First-principles data

We ran PBEsol on a (112̄0)-oriented surface of TlBa₂PCl₂ (P6̄m2) (6.6 Å film) and found that its surface energy σ is 0.43 J/m^2.
When a (101̄1)-oriented surface of AlB2-type YSi₂ (13.1 Å film) is calculated with r2SCAN, the surface energy σ is 0.64 J/m^2.
When a (311)-oriented surface of BaB₆ (Pm3̄m) (6.4 Å film) is calculated with r²SCAN+rVV10+SOC (remark: doubtful: it includes the strain energy of another functional's geometry), the surface energy σ is 2.53 J/m^2.
We ran r2SCAN on the (010) surface of Pb4S3Se (P21/m) (8.4 Å film) and found that its surface energy σ is 0.27 J/m^2.
When a (112̄0)-oriented surface of MoZnN₂ (P6₃/mmc) (5.8 Å film) is calculated with MACE-MPA-0 (machine-learned potential), the surface energy σ is 1.33 J/m^2.
When a (100)-oriented surface of Ag₈Y (I4/mmm) (8.8 Å film) is calculated with r2SCAN, the surface energy σ is 0.99 J/m^2.
We ran r²SCAN+D3(BJ) on a (110)-oriented surface of AuMgSb (F4̄3m) (11.4 Å film) and found that its surface energy σ is 0.90 J/m^2.
We ran HSE03 on a (100)-oriented surface of Al₂Pd₈Sb (C2/m) (13.2 Å film) (remark: doubtful: it includes the strain energy of another functional's geometry) and found that its surface energy σ is 1.54 J/m^2.
We ran HSE06 on a (110)-oriented surface of Ag₂CaTeSe₄ (Imma) (5.7 Å film) (remark: doubtful: it includes the strain energy of another functional's geometry) and found that its surface energy σ is 0.10 J/m^2.
We ran HSE06 on a (112̄0)-oriented surface of GaB₃N₃P (P3m1) (5.8 Å film) and found that its surface energy σ is -0.88 J/m^2.
When a (100)-oriented surface of ZnIrY (Cmcm) (8.3 Å film) is calculated with PET-OMAD-S (machine-learned potential), the surface energy σ is 1.50 J/m^2.
We ran optB88-vdW on the (110) surface of Pt5Pd3 (P4/mmm) (7.8 Å film) (remark: doubtful: it includes the strain energy of another functional's geometry) and found that its surface energy σ is 1.99 J/m^2.
When a (101̄0)-oriented surface of GaNiHf (P6̄2m) (17.6 Å film) is calculated with SG4 (remark: doubtful: it includes the strain energy of another functional's geometry), the surface energy σ is 2.52 J/m^2.
We ran HSE12 on the (100) surface of LaYBC2 (I4mm) (11.2 Å film) (remark: doubtful: it includes the strain energy of another functional's geometry) and found that its surface energy σ is 1.40 J/m^2.
We ran HSE06 on a (112̄0)-oriented surface of ordered Sr₀.₅Ca₀.₅ZnSn (P3m1) (7.0 Å film) (remark: doubtful: it includes the strain energy of another functional's geometry) and found that its surface energy σ is 0.78 J/m^2.
We ran r2SCAN on a (101)-oriented surface of Pt₃Mg₅ (I4/mcm) (11.7 Å film) and found that its surface energy σ is 1.11 J/m^2.
We ran LDA on a (010)-oriented surface of LaPTe (Pnma) (10.1 Å film) (remark: doubtful: it includes the strain energy of another functional's geometry) and found that its surface energy σ is 0.95 J/m^2.
We ran r²SCAN+D3(BJ) on the (100) surface of Y2GaSi2 (Immm) (8.0 Å film) and found that its surface energy σ is 1.57 J/m^2.
When the (100) surface of BaPdSi3 (I4mm) (8.7 Å film) is calculated with AM05 (remark: doubtful: it includes the strain energy of another functional's geometry), the surface energy σ is 0.92 J/m^2.
When a (010)-oriented surface of RhZrAs (Pnma) (7.8 Å film) is calculated with WC (remark: doubtful: it includes the strain energy of another functional's geometry), the surface energy σ is 2.20 J/m^2.
We ran LDA on a (110)-oriented surface of Zr₂O (Pnnm) (11.4 Å film) (remark: doubtful: it includes the strain energy of another functional's geometry) and found that its surface energy σ is 2.19 J/m^2.
When a (100)-oriented surface of Pt₂MgSi₂ (C2/m) (9.9 Å film) is calculated with HSE06 (remark: doubtful: it includes the strain energy of another functional's geometry), the surface energy σ is 1.41 J/m^2.
We ran HSEsol on a (101̄0)-oriented surface of Ga₃NiY₃Si₂ (P6̄2m) (17.6 Å film) (remark: doubtful: it includes the strain energy of another functional's geometry) and found that its surface energy σ is 1.21 J/m^2.
We ran r2SCAN on the (100) surface of HfPtPdCu (I-4m2) (9.9 Å film) and found that its surface energy σ is 2.24 J/m^2.